Simulation summary

- Ca1 Cd2 Sb2 in P-3m1, no. 164: PBE formation energy from the elements -0.46 eV per atom
- C2 Si1 Zr1 in P63mc, no. 186: PBE formation energy from the elements -0.04 eV per atom
- Y2Fe2O3S3 in P-4m2: PW91 (remark: doubtful: it includes the strain energy of another functional's geometry) formation energy from the elements -1.59 eV per atom
- ZrPtS2Se2 in P2/m: optB88-vdW formation energy from the elements -0.97 eV per atom
- spinel In2ZnO4: MACE-MPA-0 (machine-learned potential) formation energy from the elements -1.67 eV per atom
- Sn2SSe in P4/mmm: optB88-vdW formation energy from the elements -0.51 eV per atom
- HfSiC2 in Cm: PET-MAD-S 1.6 (machine-learned potential) formation energy from the elements -0.18 eV per atom
- Ba3 In2 O3 Se3 in Imm2, no. 44: r2SCAN formation energy from the elements -1.82 eV per atom
- wurtzite AlN in P63mc: PET-OMat-S+D3(BJ) (machine-learned potential) formation energy from the elements -1.56 eV per atom; vs measured: formation enthalpy -76.1 kcal/mol, or -1.65 eV/atom (298 K, dissociation pressure)
- Ba1 O9 Sr1 V3 in Cc, no. 9: PBE+U formation energy from the elements -2.82 eV per atom
- Ge1 Li2 Pb1 Se4 in I-4, no. 82: PBE+D3(BJ) formation energy from the elements -0.62 eV per atom
- Cu2GaAlS4 in I-4: PBE formation energy from the elements -0.70 eV per atom
- Bi2 Sb2 Se1 Te5 in R3m, no. 160: optB88-vdW (remark: doubtful: it includes the strain energy of another functional's geometry) formation energy from the elements -0.20 eV per atom
- Hf2 O6 Zr1 in P-3m1, no. 164: PBEsol formation energy from the elements -3.59 eV per atom
- Ti3Ge in Pm-3n: r2SCAN formation energy from the elements -0.44 eV per atom
- CsPbIF2 in P4/mmm: SevenNet-l3i5 (machine-learned potential) formation energy from the elements -1.97 eV per atom
- Ga1 Nb1 O6 Pb2 in P4/mmm, no. 123: PBE formation energy from the elements -1.85 eV per atom
- ordered W0.75Mo0.25S2 in P-6m2, no. 187: LDA (remark: doubtful: it includes the strain energy of another functional's geometry) formation energy from the elements -1.03 eV per atom
- Hf1 N3 Zr2 in P-3m1, no. 164: optB88-vdW formation energy from the elements -2.02 eV per atom
- Al1 O6 Pb2 Ta1 in Pmm2, no. 25: PBEsol formation energy from the elements -2.27 eV per atom
- La2CoCuSb4 in P-4m2: WC (remark: doubtful: it includes the strain energy of another functional's geometry) formation energy from the elements -0.62 eV per atom
- TiZrGeSi3 in C222: r2SCAN+rVV10 (remark: doubtful: it includes the strain energy of another functional's geometry) formation energy from the elements -0.49 eV per atom
- Al4 Cd1 O8 Zn1 in F-43m, no. 216: rSCAN (remark: doubtful: it includes the strain energy of another functional's geometry) formation energy from the elements -2.78 eV per atom
- ScInN2 in P4/mmm: LAK formation energy from the elements -0.98 eV per atom